Formula & Symmetry & System & Method & ΔE$_f$ of the defect at midgap under optimal growth conditions for its formation [eV] \\
\hline
LuAcS$_3$ & Pnma, #62 & Ac-site Sr & the study of a defect (r2SCAN, against HSE06's band edges) & 0.42 \\
Ca2ZnN2 & I4/mmm & Na on Ca's site & the study of a defect (r2SCAN+rVV10, against HSE06's band edges) & 1.39 \\